## LaSF in P-6m2, (11-20) surface, 16.4 Å film
vdW-DF-cx results
electron affinity: 3.40 eV